First-principles data

[r²SCAN] CaCo2O4 [Pnma]: magnetic moment = 0.00 μB per atom
[rev-vdW-DF2] PtSnV2Se8 [P3m1], under biaxial strain of +2% in the (0001) plane, other dimensions fixed: magnetic moment = 0.19 μB per atom
[PBE+U] GdZrBi4 [Pnnm]: magnetic moment = 1.19 μB per atom
[r²SCAN] Sb2FeGaO6 [R3]: magnetic moment = 0.50 μB per atom
[DFT-LDA] austenite (Fe) (remark: not the ground state): magnetic moment = 0.00 μB per atom; vs experiment: Fe (fcc, Fm-3m): saturation moment per atom 2.5 μB (film, metastable fcc, epitaxial, high-spin, lattice constant 3.65 A)
[DFT-LDA] double perovskite Ba2NiMoO6, at p = 4 GPa: magnetic moment = 0.19 μB per atom
[GGA-PBEsol] CrAlHfN3 [I4mm]: magnetic moment = 0.40 μB per atom
[GGA-PBE] FeCoB2 [Pmn21], -1.5% biaxial strain parallel to (010): magnetic moment = 0.30 μB per atom
[GGA-PBE] MnRu3 [P4/mmm], constrained to the MnNi3 lattice: magnetic moment = 0.00 μB per atom
[GGA-PBEsol] CoSc2SnO6 [P-6m2]: magnetic moment = 0.33 μB per atom
[GGA-PBEsol] Fe5Pt3Ni2 [P4/mmm]: magnetic moment = 1.60 μB per atom
[r²SCAN] CaCr4S8 [R-3m], ferromagnetic order: magnetic moment = 0.77 μB per atom
[SCAN] TiWCu4 [F-43m]: magnetic moment = 0.46 μB per atom
[GGA-PBEsol] MnB2 [P6/mmm], +3% biaxial strain parallel to (0001): magnetic moment = 0.00 μB per atom; vs experiment: unstrained MnB2 (P6/mmm): saturation moment per atom 0.19 μB (per Mn atom, corrected for Mn3B4 impurity)
[DFT-LDA] MnHgSeTe [P3m1] (remark: not the ground state): magnetic moment = 1.21 μB per atom
[PW91] NiAg [R-3m], at p = 1.5 GPa: magnetic moment = 0.13 μB per atom
[GGA-PBE] MnFe2Pt2Ni7 [Pmmm], constrained to the MnFe2Co2Ni7 lattice: magnetic moment = 1.16 μB per atom
[GGA-PBE] CrAu4 [I4/m], spins ferromagnetic: magnetic moment = 0.76 μB per atom
[GGA-PBEsol] NaNiO2 [P21/c], +1% biaxial strain parallel to (001): magnetic moment = 0.25 μB per atom
[HSE03] HfVO4 [Pmc21], uniaxial strain ∥ [001]: +1%: magnetic moment = 0.17 μB per atom
[r²SCAN] Ca3Mn2O7 [Cmc21], uniaxial strain ∥ [001]: +3%: magnetic moment = 0.50 μB per atom
[DFT-LDA] Pb2TiTaO6 [P4/mmm], uniaxial strain ∥ [100]: -1% (remark: doubtful): magnetic moment = 0.00 μB per atom
[PW91] LaNi2 [Fd-3m], constrained to the ZrNi2 lattice: magnetic moment = 0.00 μB per atom
[r²SCAN] NiFe [P4mm]: magnetic moment = 1.78 μB per atom; vs experiment: Fe0.5Ni0.5 (alloy, Fm-3m): saturation moment per atom 1.56 μB (single crystal, 300 K, disordered, volume magnetization)
[GGA-PBE] TiVO4 [I-4m2], -1% biaxial strain parallel to (110): magnetic moment = 0.16 μB per atom
[WC] MnFePt6 [P4/mmm], constrained to the MnFeNi6 lattice: magnetic moment = 0.88 μB per atom
[GGA-PBEsol] PtCo3SiS2 [R-3m]: magnetic moment = 0.36 μB per atom
[GGA-PBEsol] VCo2Ge [Fm-3m], at 8 GPa: magnetic moment = 0.65 μB per atom
[GGA-PBE] TaCo4Al [P-3m1], opposite spins on successive (11-20) layers (remark: doubtful): magnetic moment = 0.04 μB per atom
[DFT-LDA] Fe7Ru [Im-3m]: magnetic moment = 2.00 μB per atom
[PW91] CsTiBr3 [P63/mmc], +1% biaxial strain parallel to (0001) (remark: doubtful: the k-mesh, or the interpolation on it, may be too coarse): magnetic moment = 0.28 μB per atom
[r²SCAN] ScCo2 [Fd-3m]: magnetic moment = 0.68 μB per atom